DFT results

Q: What does r2SCAN+rVV10 give for RbCmSe$_2$ in R$\bar{3}$m?
A: The splitting between the top valence band and the next same-spin band is 0.00 eV.

Task: estimate the r2SCAN+U result for SrCaMnP$_2$O$_8$ in P$\bar{1}$.
Answer: volume per atom 12.9 Å3/atom

Q: What does DFT-r2SCAN give for Zn$_3$Pt$_2$Pd$_3$ in Immm?
A: The number of 4d electrons per palladium atom in filled states is 9.5, the normalized first moment of the occupied Pd 4d projected density of states about E$_F$ is -2.99 eV, the number of 5d electrons per platinum atom in filled states is 9.2, the normalized first moment of the occupied Pt 5d projected density of states about E$_F$ is -3.11 eV, the number of 3d electrons per zinc atom in filled states is 10 and the normalized first moment of the occupied Zn 3d projected density of states about E$_F$ is -7.31 eV.

Task: estimate the DFT-r2SCAN result for CuTiHf in I4mm.
Answer: Hf 5d contribution to N(E$_F$) in states per eV per Hf atom 0.41, Ti 3d contribution to N(E$_F$) in states per eV per Ti atom 0.43 and Cu 3d contribution to N(E$_F$) in states per eV per Cu atom 0.058

Task: estimate the DFT-r2SCAN result for ordered CaHf$_{0.5}$Ti$_{0.5}$P$_2$ in P2/m.
Answer: interband imaginary permittivity ε″ at 0.5 eV 2.8, interband imaginary permittivity ε″ at 0.75 eV 3.4, interband imaginary permittivity ε″ at 1 eV 18, interband imaginary permittivity ε″ at 1.25 eV 22, interband imaginary permittivity ε″ at 1.5 eV 19 and interband imaginary permittivity ε″ at 2 eV 10

Q: What does DFT-r2SCAN give for silver hexaselenohypodiphosphate in P2$_1$2$_1$2$_1$?
A: The dE_g/dP is 28.9 meV/GPa, the theoretical band gap volume deformation potential is -0.94 eV and the bulk modulus of elasticity is 32.5 GPa.

Q: What does DFT-r2SCAN give for AmCe$_3$O$_8$ in R$\bar{3}$m?
A: The density of states at the Fermi energy including spin-orbit interaction is 0.19 per eV per atom.

Task: estimate the r2SCAN+rVV10 result for WNb$_2$TaTe$_8$ in Imm2.
Answer: Ta 5d contribution to N(E$_F$) in states per eV per Ta atom 0.37, Nb 4d contribution to N(E$_F$) in states per eV per Nb atom 0.46, W 5d contribution to N(E$_F$) in states per eV per W atom 0.43, Te 5s contribution to N(E$_F$) in states per eV per Te atom 0.005 and Te 5p contribution to N(E$_F$) in states per eV per Te atom 0.084

Task: estimate the DFT-r2SCAN result for CaAu5Zn in I-4m2.
Answer: average Bader charge of Ca 1.49 e, average Bader charge of Au -0.42 e and average Bader charge of Zn 0.63 e

Task: estimate the DFT-r2SCAN result for W2Ru3Ir3 in Pm.
Answer: second-order elastic constant C$_{46}$ -0.3 GPa

Q: What does DFT-r2SCAN give for AlNiY in Pnma?
A: The E$_f$ is -0.60 eV per atom.

Task: estimate the DFT-r2SCAN result for Ga$_4$PtRh$_7$ in P$\bar{1}$.
Answer: number of 4p electrons per gallium atom in filled states 2.1 and normalized first moment of the occupied Ga 4p projected density of states about E$_F$ -4.17 eV

Q: What does r2SCAN with spin–orbit coupling give for Mg$_3$Cs$_4$Cl$_{10}$ in I4/mmm?
A: The VB spin splitting is 0.00 meV, the VB spin-splitting coefficient α is 0.00 eV Å, the SOC-induced conduction-band spin splitting is 0.00 meV and the conduction band spin splitting parameter α$_c$ is 0.00 eV Å.

Q: What does DFT-r2SCAN give for Zn$_{16}$MgY$_2$ in R3m?
A: The number of 4d electrons per yttrium atom in filled states is 3.0, the normalized first moment of the occupied Y 4d projected density of states about E$_F$ is -2.08 eV, the number of 3d electrons per zinc atom in filled states is 10 and the normalized first moment of the occupied Zn 3d projected density of states about E$_F$ is -7.78 eV.

Task: estimate the DFT-r2SCAN result for ZnAu$_3$Ag$_4$ in Immm.
Answer: average Bader charge of Ag 0.10 e, average Bader charge of Au -0.31 e and average Bader charge of Zn 0.53 e

Q: What does DFT-r2SCAN give for GaIr$_4$Ta$_3$ in Pmmm?
A: The theoretical electronic band gap is 0.00 eV.